| formula | system | theory | remark | nearest-neighbor Mg-Mo distance (shortest) [Å] | Bader charge on the magnesium solute [e] | change in grain boundary normal expansion with respect to the clean boundary [Å] |
|---|---|---|---|---|---|---|
| Mg at the grain boundary of a Σ3 (110) twist bicrystal of bcc Mo | substitutional (Mo replaced), solute loading 2.37 atoms per nm² | r2SCAN meta-GGA | the solute's site lies off the boundary plane | 2.72 | 1.55 | 0.01 |